Simulation summary

formula; symmetry; system; functional; remark; substitution energy [eV]
Sr3CoPtO6; R-3c; Al substituting for Pt, 1 in 4; r2SCAN; doubtful: the run may have ended in a false, metastable or unconverged electronic or spin state; -6.50
TaW3S4Se4; Pm; Sb_W center (site 3 of 3), 1-in-6 replacement; r²SCAN+rVV10; -; 4.69
PtPd2Ni5Si4; Pm; Ga substituting for Si (next to 5 Ni, 2 Pd and 2 Pt), 1 in 8; r2SCAN; -; 0.25
WMoSTe3; P3m1; P_S center (next to 3 Mo), 1-in-6 replacement; rVV10; -; 1.30
ordered Mg0.25Zn0.75Te; Amm2; Ag_Zn center (site 2 of 2), 1-in-12 replacement; PBEsol; -; 1.20
La2Pt6PdB; R-3m; Ba_La center, 1-in-8 replacement; rMS-RPBEl; doubtful: it includes the strain energy of another functional's geometry; 1.51
Be2H4BNO3F2; R3; Sn_B center, 1-in-4 replacement; r²SCAN+rVV10; -; 5.29
NaLiH2S2; C2; As_S center, 1-in-8 replacement; r2SCAN; -; 2.73
CV2; P-3m1; Fe substituting for V, 1 in 18; HSE06; doubtful: it includes the strain energy of another functional's geometry; 2.98
InAl5P3Sb3; P3m1; Pb_In center, 1-in-4 replacement; HSE06; doubtful: it includes the strain energy of another functional's geometry; 1.19
L12 TiPt3; -; Li_Pt center, 1-in-24 replacement; r2SCAN; -; 0.45
Sr2Rh5Zn5; Pmmm; Eu_Sr center (next to 12 Rh and 6 Zn), 1-in-4 replacement; PBEsol; -; -0.44
clinopyroxene NaInGe2O6; -; N_O center (2-fold site), 1-in-24 replacement; rMS-RPBEl; doubtful: it includes the strain energy of another functional's geometry; 4.46
triclinic CuWO4; P-1; In substituting for W, 1 in 4; N12; "not the ground state; doubtful: it includes the strain energy of another functional's geometry"; 6.78
ilmenite ZnSnO3; -; C_Zn center, 1-in-8 replacement; HSE06; -; 5.25
MgCu2SiS4; Pmn21; Hf_Cu center, 1-in-8 replacement; optB86b-vdW; doubtful: it includes the strain energy of another functional's geometry; 1.39
MgRhSb; F-43m; In_Mg center, 1-in-8 replacement; optB88-vdW; doubtful: it includes the strain energy of another functional's geometry; 0.20
Ba2Bi2Se5; P-3m1; Te_Se center (next to 3 Bi), 1-in-20 replacement; HSE06+D3(BJ); -; 0.16
CdSnZnO3; P21/m; Li_Zn center, 1-in-4 replacement; rVV10; -; -0.51
SrNi2Si2N; I4/mmm; La_Sr center, 1-in-5 replacement; PET-OMAD-S (machine-learned potential); -; -0.75
BiTlF6; R-3; Pb_Bi center, 1-in-4 replacement; PBEsol; doubtful: it relaxed to a cell whose proportions differ from the given one's by over 8%; 1.74
NaNb3O8; Pmmn; Ta_Nb center (4-fold site), 1-in-12 replacement; PBEsol; doubtful: two programs disagree under PBEsol; -0.54
La4GePTe2; P2/m; Se_P center, 1-in-4 replacement; HSE06; -; -0.85
Mg3Nb2O8; C2/m; Cl_O center (next to 1 Nb), 1-in-16 replacement; SevenNet-0 (machine-learned potential); -; 2.56
Mg2Zn2S3Se; R3m; Li_Zn center (next to 4 S), 1-in-8 replacement; r2SCAN; -; 0.73
fergusonite LuTaO4; C2/c; As_Ta center, 1-in-4 replacement; MACE-MPA-0 (machine-learned potential); -; 5.77
LiFeSi2O6; C2/c; Mn_Fe center, 1-in-4 replacement; r²SCAN+rVV10; not the ground state; -0.96
layered LiRhO2; R-3m; Mg_Li center, 1-in-13 replacement; PBEsol; -; 0.34
CaGe2O5; Pbam; Au_Ca center, 1-in-4 replacement; r²SCAN+D3(BJ); -; 9.36
NiAs-type TiSe; -; W_Ti center, 1-in-18 replacement; r²SCAN+SOC; -; 3.27
rhombohedral BaBiO3; -; Sn_Bi center (site 1 of 2), 1-in-6 replacement; LDA; doubtful: it includes the strain energy of another functional's geometry; -2.00
tetragonal SrTiO3; I4/mcm; H_O center (6-fold site), 1-in-24 replacement; MS0; doubtful: it includes the strain energy of another functional's geometry; 4.50